Computed values

fluorinated monoclinic HfO2(-111), with 18.3 F per nm², one impact of a neutral 25 eV Cl atom, incident along the normal, aimed at a point 0.1 Å from the highest Hf atom, on a line that passes 0.54 Å from F 1.8 Å above the top and 0.10 Å from Hf at the top, slab at 0 K / r2SCAN (remark: not checked against measurements; one trajectory, not a mean) / lasting energy change (of the relaxed slab holding the Cl and whatever left it, at rest, over the untouched slab and the free projectile) 2.78 eV